DFT results

| crystal | space group | system | theory | result |
|---|---|---|---|---|
| wurtzite aluminium nitride | - | substitutional S on the N site, net charge +1 e | PBEsol | S–Al distance to the 3 nearest Al neighbors 2.20 Å; harmonic sulfur–aluminum stretch constant for the 3 closest aluminum atoms 10.1 eV/Å²; 4th shortest S–Al interatomic distance 2.26 Å; spring constant along the line from sulfur to the 4th closest aluminum atom 6.9 eV/Å² |
| zinc-blende AlP | F-43m | S on P's site, charge +1 | PBEsol | S–Al distance to the 4 nearest Al neighbors 2.43 Å; harmonic sulfur–aluminum stretch constant for the 4 closest aluminum atoms 2.8 eV/Å² |